Computed values

[HSE06] interstitial H near the interface of Si3N4 on Si(001), 1.0 Å into the Si from interface 1, bonded to 1 N at charge +1, bonded to 1 Si at charge -1, Fermi level at the VBM of Si, against H2 molecules (remark: one site in one model; not checked against measurements): E_form(q = +1) = -0.29 eV, E_form(q = 0) = 0.88 eV, E_form(q = -1) = 1.39 eV
[r2SCAN+rVV10//rev-vdW-DF2] Ti(CH3)Cl2 adsorbed on Si-terminated C49-TiSi2(021) (axes a < c < b) (remark: the same calculation in rev-vdW-DF2 missed its lab check; the surface itself rearranges): formation energy relative to Ti(s), CH4(g), HCl(g) and H2(g) = -3.64 eV
[HISS] F on O's site in amorphous In-Zn oxide (In:Zn = 2:1), at an O site originally bonded to In at 2.11 Å, In at 2.14 Å, In at 2.16 Å, Zn at 2.39 Å, Fermi level at the conduction band minimum, against ½F2 and ½O2 (remark: a learned potential made the glass; not checked against measurements; one site in one model): E_form, charge state +1 = -1.80 eV
[HSE06] interstitial N2 molecule in amorphous In-Ga-Zn oxide (In:Ga:Zn = 3:2:1), cavity-adjacent position occupied in the 0 charge state by molecular N2, both N atoms uncoordinated by metal, εF at the CBM, chemical potential taken from N2 gas (remark: a learned potential made the glass; not checked against measurements; without dispersion; one site in one model): E_form, charge state 0 = 1.63 eV
[optB88-vdW//rev-vdW-DF2] C adatom on the Rh(111) surface with an initial I areal density of 4.0 nm⁻², lateral cell area: 1.01 nm² (remark: the same calculation in rev-vdW-DF2 missed its lab check on clean surfaces): formation energy w.r.t. CH4(g) + H2(g) = 1.88 eV, ΔE_ads relative to the clean surface (positive = weaker adsorption) = 0.41 eV
[HSE06 (relaxed in HSE06)] N on O's site in amorphous In-Ga-Zn oxide (In:Ga:Zn = 2:1:1), at an O site originally bonded to Zn at 1.97 Å, In at 2.16 Å, In at 2.18 Å, In at 2.26 Å, Fermi level at the conduction band minimum, against ½N2 and ½O2 (remark: a learned potential made the glass; not checked against measurements, and a related check on crystals missed; one site in one model): E_form, charge state +1 = 6.03 eV, E_form, charge state 0 = 5.01 eV, E_form, charge state -1 = 4.02 eV
[HISS] fluorine substituting for oxygen in amorphous indium gallium zinc oxide (In:Ga:Zn = 1:3:6), EF = E_CBM, chemical potentials from ½F2 and ½O2, O site with bonds of 1.85 Å to Ga, 1.96 and 2.05 Å to Zn and 2.63 Å to In before substitution (remark: a learned potential made the glass; not checked against measurements; one site in one model): E_form, charge state +1 = -0.14 eV, E_form, charge state -1 = 0.24 eV
[HSE06 (relaxed in HSE06)] nitrogen substituting for oxygen in amorphous indium gallium zinc oxide (In:Ga:Zn = 4:2:3), EF = E_CBM, chemical potentials from ½N2 and ½O2, O site with bonds of 1.88 Å to Ga, 2.05 and 2.06 Å to Zn and 2.41 Å to In before substitution (remark: a learned potential made the glass; not checked against measurements, and a related check on crystals missed; one site in one model): E_form, charge state +1 = 5.54 eV, E_form, charge state 0 = 4.70 eV, E_form, charge state -1 = 3.25 eV
[rev-vdW-DF2] SiCl2OCH3* on Si-terminated NbSi2(10-12) (remark: this method missed its lab check): formation energy with respect to gaseous CH4, H2O, SiH4, HCl and H2 = -2.68 eV
[optB88-vdW//rev-vdW-DF2] SiBrCH3 adsorbed on Si-terminated TiSi(210) (axes b < c < a) (remark: the same calculation in rev-vdW-DF2 missed its lab check): E_form using CH4, SiH4, HBr and H2 gases as references = -1.54 eV
[RPBE//rev-vdW-DF2] AlH(CH3)2I adsorbed on Al-terminated γ-TiAl(110) (remark: the same calculation in rev-vdW-DF2 missed its lab check; an adsorbate has partly split; some starts fell apart, so it may be short-lived): formation energy relative to Al(s), CH4(g), HI(g) and H2(g) = 0.12 eV
[RPBE//rev-vdW-DF2] CH2CHCH2 adsorbed on Ni-terminated δ-Ni2Si(100) (axes b < a < c) (remark: the same calculation in rev-vdW-DF2 missed its lab check): formation energy w.r.t. CH4(g) + H2(g) = 2.94 eV
[HISS] nitrogen substituting for oxygen in amorphous indium gallium zinc oxide (In:Ga:Zn = 5:1:6), host O site (original neighbors: Ga 1.82 Å, Zn 1.85 Å, In 2.06 Å), Fermi level: CBM, references: 1/2 N2, 1/2 O2 (remark: a learned potential made the glass; not checked against measurements, and a related check on crystals missed; a single hole may be bound too weakly; one site in one model): E_form, charge state 0 = 4.55 eV
[rev-vdW-DF2] TaCl2* on Al-terminated Al3Ta(110) (remark: this method missed its lab check): formation energy, ΔE_form, using solid Ta, HCl gas and H2 gas as references = -2.22 eV
[HSE06] a C vacancy near the interface of SiO2 on 4H-SiC(11-20), 5.3 Å into the 4H-SiC from interface 2, at a site bonded to 4 Si, Fermi level at the VBM of 4H-SiC, against graphite (remark: one site in one model; not checked against measurements): E_form(q = +2) = 1.61 eV, E_form(q = +1) = 3.15 eV, E_form(q = 0) = 4.75 eV, E_form(q = -1) = 7.56 eV, E_form(q = -2) = 10.34 eV
[r2SCAN+rVV10//rev-vdW-DF2] Cu(cyclo[CH2CH2CHCHCH2CHCHCH])(hfac) adsorbed on Cu(111), hfac: hexafluoroacetylacetonate (remark: the same calculation in rev-vdW-DF2 missed its lab check; some starts fell apart, so it may be short-lived): formation energy referenced to solid Cu and gas-phase CH4, H2O, HF and H2 = 18.78 eV
[r2SCAN+rVV10//rev-vdW-DF2] Co(CH2CCH2)(CO)2 adsorbed on Co(0001) (remark: the same calculation in rev-vdW-DF2 missed its lab check; its magnetic state may differ from rev-vdW-DF2's; some starts fell apart, so it may be short-lived): formation energy relative to Co(s), CH4(g), H2O(g) and H2(g) = 6.78 eV
[rev-vdW-DF2] CH3CCH2N(CH3)CH3(ads) on NiAl(110) with Al/Ni termination (remark: this method missed its lab check): ΔE_form with CH4, NH3 and H2 gases as the energy reference = 4.44 eV
[r2SCAN+rVV10//rev-vdW-DF2] SiC* on Si-terminated Mo3Si(110) (remark: the same calculation in rev-vdW-DF2 missed its lab check): ΔE_form with CH4, SiH4 and H2 gases as the energy reference = 1.67 eV
[r2SCAN] interstitial H near the interface of Si4O5N2 on Si(001), 2.5 Å into the Si from interface 2, bonded to 2 Si at charge +1, bonded to 1 Si at charge -1, Fermi level at the VBM of Si, against H2 molecules (remark: one site in one model; its depth differs with its charge; not checked against measurements): E_form(q = +1) = 0.73 eV, E_form(q = -1) = 1.61 eV
[rev-vdW-DF2] CHCCH* on Si-terminated TaSi2(10-12) (remark: this method missed its lab check; the surface itself rearranges): formation energy w.r.t. CH4(g) + H2(g) = 3.07 eV
[r2SCAN+rVV10//rev-vdW-DF2] atomic H adsorbed on Ru(0001) precovered with 13.8 CH per nm², 1.02 nm² cell (remark: the same calculation in rev-vdW-DF2 missed its lab check on clean surfaces): E_form (ref. H2(g)) = -0.23 eV, ΔE_ads relative to the clean surface (positive = weaker adsorption) = 0.50 eV
[optB88-vdW//rev-vdW-DF2] SiN(CH3)2 on Mo(110) (remark: the same calculation in rev-vdW-DF2 missed its lab check): E_form using CH4, NH3, SiH4 and H2 gases as references = -0.23 eV
[r2SCAN+rVV10//rev-vdW-DF2] cyclo[C(CH2CH3)(SiH2)CHCHCHCH] adsorbed on Si-terminated NiSi2(111) (remark: the same calculation in rev-vdW-DF2 missed its lab check): ΔE_form with CH4, SiH4 and H2 gases as the energy reference = 6.62 eV